DFT results

Crystal & Symmetry & System & Theory & Result \\
\hline
ordered Cd$_{0.75}$Zn$_{0.25}$S & P3m1 & ε$_{biax}$ = +1.2% in the (0001) plane & PET-OMAD-S (machine-learned potential) & E(ε) − E(0) 2.011 meV/atom; half-trace of the in-plane stress tensor (compression negative) 1.141 GPa \\
ordered Zr$_{0.5}$Ti$_{0.5}$TaSi$_{2}$ & Pmm2 & under uniaxial strain of -1.5% in the [010] direction & MACE-MPA-0 (machine-learned potential) & E(ε) − E(0) 1.331 meV/atom; uniaxial stress (+ tensile, − compressive) -1.662 GPa \\
Hf$_{3}$Zr$_{2}$CN$_{4}$ & R3m & ε$_{biax}$ = +1% in the (10$\bar{1}$0) plane & MACE-MPA-0 (machine-learned potential) & E(ε) − E(0) 3.598 meV/atom; half-trace of the in-plane stress tensor (compression negative) 4.727 GPa \\
Fe$_{3}$Ni$_{2}$ & C2/m & -2.25% [001] uniaxial strain, lateral dimensions fixed & SevenNet-0 (machine-learned potential) & E(ε) − E(0) 4.530 meV/atom; uniaxial stress (+ tensile, − compressive) -5.813 GPa \\
stannite Cu2ZnGeSe4 & I-42m & +3% biaxial strain in the (001) plane & PBE+D3(BJ) & E(ε) − E(0) 8.074 meV/atom; half-trace of the in-plane stress tensor (compression negative) 1.920 GPa \\
ScCu3In2O6 & C2/m & +1.2% biaxial strain in the (001) plane & MACE-MPA-0 (machine-learned potential) & E(ε) − E(0) 2.036 meV/atom; half-trace of the in-plane stress tensor (compression negative) 1.902 GPa \\
CuO2 & Fd-3m & -2% biaxial strain in the (001) plane & SevenNet-l3i5 (machine-learned potential) & E(ε) − E(0) 1.326 meV/atom; half-trace of the in-plane stress tensor (compression negative) -0.911 GPa \\
δ-Pd$_{2}$Al$_{3}$ & - & ε$_{biax}$ = +3% in the (11$\bar{2}$0) plane & MEAM (force field) & E(ε) − E(0) 13.39 meV/atom; half-trace of the in-plane stress tensor (compression negative) 4.564 GPa \\
BaSrHf2O6 & P4/mmm & -1% biaxial strain in the (001) plane & PET-OMAD-S (machine-learned potential) & E(ε) − E(0) 3.446 meV/atom; half-trace of the in-plane stress tensor (compression negative) -4.025 GPa \\
PtPdSi$_{2}$ & Pmn2$_{1}$ & ε$_{biax}$ = -1.6% in the (001) plane & PET-OMat-S (machine-learned potential) & E(ε) − E(0) 5.810 meV/atom; half-trace of the in-plane stress tensor (compression negative) -3.831 GPa \\
Mn$_{2}$Ni$_{4}$ZnGe & C2/m & under uniaxial strain of +1.2% in the [001] direction & MACE-MPA-0 (machine-learned potential) & E(ε) − E(0) 0.435 meV/atom; uniaxial stress (+ tensile, − compressive) 0.960 GPa \\
ordered Ge$_{0.125}$Si$_{0.875}$ & Pm & under uniaxial strain of +2.4% in the [001] direction & DFT-PBEsol & E(ε) − E(0) 5.777 meV/atom; uniaxial stress (+ tensile, − compressive) 3.791 GPa \\